Computed values

Formula & Symmetry & Case & Functional & Remark & Result \\
\hline
an isolated pair of neutral Ag atoms & - & lowest electronic state found, relative to the separate atoms & scalar-relativistic CCSD(T) & not checked against measurements & pair potential V(r) at r = 1.1 Å 157.9 eV; pair potential V(r) at r = 1.2 Å 103.6 eV; pair potential V(r) at r = 1.3 Å 67.82 eV; pair potential V(r) at r = 1.4 Å 43.94 eV; pair potential V(r) at r = 1.5 Å 28.00 eV; pair potential V(r) at r = 1.6 Å 17.36 eV \\
hexagonal SrPt3Al2 & P6/mmm, #191 & r2SCAN-relaxed structure & HSE06 + Boltzmann transport with a constant relaxation time & the same calculation in r2SCAN missed its lab check on Hall coefficients for a constant mean free path; so anisotropic that a polycrystal's value can lie far from the mean & ordinary Hall effect (OHE) coefficient in a weak a-axis magnetic field at 295 K (negative for electrons) 1.01 ×10⁻¹⁰ m³/C; normal Hall coefficient at 295 K in a weak magnetic field parallel to c (negative for n-type conduction) -3.72 ×10⁻¹⁰ m³/C; orientationally averaged weak-field ordinary Hall coefficient at 295 K -0.567 ×10⁻¹⁰ m³/C \\
methylated amorphous SiO2 (a model of SiOCH), with 2.8 Si-CH3 and 1.4 OH per nm² & - & inhibitor layer of octylphosphonic acid (bound by OctPO3H2 + OH* → PC8H18O3* + H2O), 1.45 nm² cell & optB88-vdW//r2SCAN+rVV10 & r2SCAN+rVV10 missed its lab check on layers' densities and losses; another form might fill its gaps; one patch of a glass that a learned potential made; the slab may have a lower form & θ_sat, until sites run out or further molecules gain over 0.7 eV less than the first 0.7 molecules per nm² \\
Si36N22C28H54 model of a-SiCN:H at 39 at% H & - & one CO molecule, at one cell's bottleneck, in a ring of 12 Si, 5 C and 7 N atoms, centred 1.38 Å from the nearest atom of the undisturbed glass, closest contact C to H 2.02 Å, at the transition state & r2SCAN+rVV10 & the glass is a bond-switching model; for the intact gas, which may also react with the glass & largest harmonic wavenumber of the guest species with the host immobilized 2140 1/cm; 2nd highest harmonic vibrational wavenumber of the guest in the rigid glass 290 1/cm; 3rd highest harmonic frequency of the guest (host atoms fixed) 230 1/cm; harmonic vibrational frequency of the guest's 4th highest mode with the glass atoms frozen 200 1/cm; harmonic vibrational frequency of the guest's 5th highest mode with the glass atoms frozen 180 1/cm \\
two-atom system of uncharged Li and Pt in free space & - & lowest state found, E(AB) − E(A) − E(B) & scalar-relativistic CCSD(T) & not checked against measurements & pair potential V(r) at r = 0.125 Å 9656.8 eV; pair potential V(r) at r = 0.15 Å 6856.2 eV; pair potential V(r) at r = 0.2 Å 3783.0 eV; pair potential V(r) at r = 0.25 Å 2310.1 eV; pair potential V(r) at r = 0.3 Å 1516.5 eV; pair potential V(r) at r = 0.35 Å 1037.8 eV \\
wurtzite CoO(0001) with 5.7 bridging OH per nm² (a model of cobalt's native oxide) & - & reaction Ru(tmm)(CO)3 → Ru(tmm)(CO)2* + CO (Ru(tmm)(CO)3 = tricarbonyl(trimethylenemethane)ruthenium) at a full inhibitor layer of acetic acid (bound by AcOH + OH* → C2H3O2* + H2O; 5.7 per nm²), 1.40 nm² cell & HSE06-D3(BJ)//r2SCAN+rVV10 & not checked against measurements; from a constrained structure, not a true saddle & apparent activation energy relative to the separated reactants 6.06 eV; transition-state energy relative to the adsorbed state 6.48 eV; shift of the transition-state energy by the inhibitor, inhibited less uninhibited surface, each at its best site 4.87 eV \\
the gas-phase dissociation SiFI3 → SiI3 + F & - & - & PBE0-D3(BJ)//ωB97X-D3(BJ) & not checked against measurements & dissociation energy at 0 K 5.87 eV \\
fluorinated β-Ga2O3(010), with 11.6 F per nm² & - & reaction Ga* + 3 F* + CH3CN(g) → Ga vacancy + GaF3(CH3CN)(g) at a top Ga atom (originally bonded to 3 F and 2 O), 1.37 nm² cell & HSE06-D3(BJ)//r2SCAN+rVV10 & not checked against measurements; the surface is metastable, as it has a lower form & net reaction energy per atom removed 3.15 eV \\
amorphous InZnO_x (In/Zn = 1/2) & - & O atom (bonded to 2 In and 2 Zn; 2.87 Å from the defect) at an O vacancy holding one H (charge +1; as H on metal; the missing O was bonded to 1 In and 2 Zn; nearest metals Zn at 1.9 Å, In at 2.0 Å, Zn at 2.0 Å, In at 3.2 Å and Zn at 3.3 Å) & LAK on r2SCAN geometries & such values missed their lab check; a learned potential made the glass; the sign means little, as η is near 1 & electric quadrupole coupling constant C_Q of the O-17 nucleus -3.16 MHz \\
gas-phase ion-pair formation e⁻ + SiH(NHtBu) → SiH⁻ + NHtBu⁺ (rearranged) + e⁻ & - & - & B2GP-PLYP-D3(BJ)//ωB97X-D3(BJ) & not checked against measurements & thermochemical threshold Eth(0 K) 8.09 eV \\
an isolated pair of neutral He and Ne atoms & - & lowest electronic state found, relative to the separate atoms & scalar-relativistic MP2 & the same calculation in r2SCAN missed its lab check on noble gases' repulsion below 80 eV & pair potential V(r) at r = 0.05 Å 4238.3 eV; pair potential V(r) at r = 0.07 Å 2733.3 eV; pair potential V(r) at r = 0.1 Å 1661.8 eV; pair potential V(r) at r = 0.125 Å 1185.9 eV; pair potential V(r) at r = 0.15 Å 880.6 eV; pair potential V(r) at r = 0.2 Å 521.4 eV \\
ZrO2/SiO2/(001) Si heterostructure & - & O atom (bonded to 2 Si at 1.61 to 1.63 Å with an angle of 147°; 2.6 Å into the amorphous SiO2 from the Si/SiO2 interface at the channel's lower face) in a stack & HSE06 ΔSCF & atoms' shifts narrowly missed their lab check; one small model of the interface & shift in oxygen 1s binding energy from the average for atoms inside the amorphous SiO2 layer atop the channel 0.00 eV \\